Computed values

## the intermediate in the aqueous cleavage of the Si-Si bond of SiH(SiH3)2-SiH3 (a cluster model of silicon) by HF, 4 further explicit waters, etchant at 1 mol/L, associative path; at this point: adduct
ωB97M-V/SMD//B3LYP-D4 results
Wiberg bond index of the Si–Si bond to the leaving group: 0.81
IAO charge on the central Si atom: 0.34 e
IAO charge q(Si) of the leaving atom: 0.19 e
new-bond Si–F Wiberg index: 0.25

## gas-phase silylation Cu(dmap)2 + SiHCl3 → Cu(SiCl3)(dmap) + Hdmap, Hdmap: 1-dimethylamino-2-propanol, dmap: 1-dimethylamino-2-propoxide
r²SCAN-D4//ωB97X-D3(BJ) results
remark: not checked against measurements
enthalpy change from reactants to products at 298 K: 75.9 kJ/mol